Crystal, Space group, Case, Method, Remark, Electron effective mass m* [m0], measured
wurtzite CdSe, P63mc, -, PBE+D3(BJ), -, 0.06, electron mass = 0.13 m_e (at Γ)
moissanite-6H (SiC), -, -, GGA-PBE, -, 0.49, electron mass = 0.61 m_e (6H)
alpha-Zr2N2S, -, -, GGA-PBEsol, -, 0.42, -
tetragonal perovskite PbTiO3, -, at 15 GPa, GGA-PBEsol, doubtful, 0.64, -
Cs2Sb2Al2O7, P-3m1, -, r2SCAN+rVV10, -, 0.69, -
cubic BN, F-43m, -1% biaxial strain in the (110) plane, WC, -, 0.38, -
3R-YCuO2, -, -, r²SCAN, -, 0.68, -
cubic HfNiGe, F-43m, -1.2% biaxial strain in the (001) plane, WC, doubtful, 0.63, -
Na2LiF3, Immm, -, GGA-PBEsol, -, 0.62, -
antifluorite Na2Te, -, at 4 GPa, AM05, -, 0.22, -
CsCl-type CsBr, Pm-3m, at 2 GPa, PBEsol+D3, -, 0.28, -
antifluorite Na2Se, -, -, PBEsol+SOC, -, 0.23, -
tetragonal InAl2BN4, P-42m, -2% uniaxial strain along [001], GGA-PBEsol, -, 0.27, -
tetragonal ordered AlAs0.5Sb0.5, P-4m2, "+1.5% biaxial strain in the (001) plane, other dimensions held", GGA-PBE, -, 0.12, -
GeSiC2, R3m, -, GGA-PBE, -, 0.30, -
trigonal ZrSiC2, P3m1, +2.4% uniaxial strain along [11-20], r²SCAN, doubtful, 0.30, -
2H-SnS2, -, "-1.5% biaxial strain in the (0001) plane, other dimensions held", LDA (VWN), -, 0.34, -
tetragonal In2AlP2As, I-4m2, -, PBE+D3, -, 0.07, -
zinc-blende CdTe, F-43m, -, GGA-PBE, -, 0.05, "electron mass = 0.096 m_e (zincblende, 298 K)"
hexagonal Li3P, P63/mmc, "+1.5% biaxial strain in the (11-20) plane, other dimensions held", GGA-PBEsol, -, 0.29, -
GeSi3, P3m1, +0.8% biaxial strain in the (0001) plane, GGA-PBEsol, doubtful: the gap is so narrow that the bands may be inverted, 0.28, -
trigonal InAl2P2As, P3m1, -, rSCAN, -, 0.34, -
antifluorite Li2Se, -, -, GGA-PBE, -, 0.37, -
rock salt CaS, Fm-3m, +1.2% uniaxial strain along [001], GLLB-SC, doubtful, 0.44, -